Simulation summary

gaseous InCl2(OMe)⁻, doublet, anion of: dichloro(methoxo)indium / ωB97X-D3(BJ) / central atom–ligand distance d(In–Cl) 2.446 Å / In–O separation 2.049 Å / Cl–In–Cl interatomic angle 106 deg / smallest Cl–In–O bond angle 105 deg / maximum Cl–In–O valence angle 106 deg
gaseous InCl(OH2)⁺, doublet, cation of: aquachloroindium / ωB97X-D3(BJ) / In–Cl separation 2.282 Å / In–O separation 2.262 Å / Cl-In-O bond angle 98 deg
pre-reaction complex of the gas-phase silylation InCl3 + SiH2Cl2 → In(SiHCl2)Cl2 + HCl, calculated as a singlet / ωB97X-D3(BJ) / scissile In–Cl bond distance 2.32 Å / Mayer bond order of the In–Cl bond broken in the reaction 0.94 / scissile H–Si bond distance 1.47 Å / Mayer bond order of the H–Si bond broken in the reaction 0.94 / In–Si distance (bond formed in the reaction) 3.60 Å / In-Si MBO (bond formed on reaction) 0.00
the gas-phase ligand exchange InCl3 + Al(CH3)3 → In(CH3)Cl2 + Al(CH3)2Cl / ωB97X-D3(BJ) / bond length r(In–Cl) (reactant 1, reacting bond) 2.28 Å / first-reactant Mayer bond order for the In–Cl bond that undergoes reaction 1.06 / Hirshfeld charge of In in the first reactant 0.67 e / Al–C bond length (reacting bond, second reactant) 1.96 Å / Mayer bond index for the Al-C bond that reacts in the second reactant 1.05 / q(Al) (Hirshfeld, second reactant) 0.59 e
gas-phase ligand exchange between In(CH3)3 and BCl3 to form In(CH3)2Cl and BCl2CH3 / ωB97X-D3(BJ) / In-Cl distance (new bond, first product) 2.36 Å / Mayer bond index for the In-Cl bond formed in the first product 0.92 / first product's Hirshfeld charge on indium 0.62 e / B–C internuclear separation for the new bond in the second-listed product 1.56 Å / MBO of the newly formed B–C bond in product 2 1.21 / B Hirshfeld charge (product 2) 0.18 e
gaseous InCl(NH3)⁻, doublet, in loosely held pieces, anion of: amminechloroindium / ωB97X-D3(BJ) / In–Cl separation 2.576 Å / In–N separation 3.316 Å
gaseous InCl2(NEt2)⁺, doublet, cation of: dichloro(diethylamido)indium / ωB97X-D3(BJ) (remark: the ion is at best metastable) / central atom–ligand distance d(In–Cl) 2.253 Å / In–N separation 2.162 Å / Cl–In–Cl interatomic angle 139 deg / smallest Cl–In–N bond angle 110 deg / maximum Cl–In–N valence angle 111 deg
product-side complex on the gas-phase silylation pathway from InCl3 + SiH4 to In(SiH3)Cl2 + HCl, calculated as a singlet / ωB97X-D3(BJ) / scissile In–Cl bond distance 2.84 Å / Mayer bond order of the In–Cl bond broken in the reaction 0.28 / scissile H–Si bond distance 4.56 Å / Mayer bond order of the H–Si bond broken in the reaction 0.00 / In–Si distance (bond formed in the reaction) 2.52 Å / In-Si MBO (bond formed on reaction) 0.95
gaseous InCl2(SH) / PBE0-D3(BJ) / d_In-Cl (central atom-ligand bond) 2.305 Å / d_In-S (central atom-ligand bond) 2.355 Å / intrinsic atomic orbital charge on the central In 0.93 e / Bader charge of the central In atom 1.50 e